LAK on r2SCAN geometries predicts that a Ga atom (bonded to 5 O; to 6 O without the defect; 3.97 Å from the defect) at an O vacancy (charge +2; the missing O was bonded to 1 In, 1 Ga and 1 Zn; nearest metals In at 2.1 Å, Zn at 2.2 Å, Ga at 2.4 Å, Zn at 2.9 Å and Zn at 3.0 Å) in amorphous InGaZnO4 (a-InGaZnO4) (remark: such values missed their lab check; a learned potential made the glass) has a NQCC C_Q for Ga-71 of 14.2 MHz.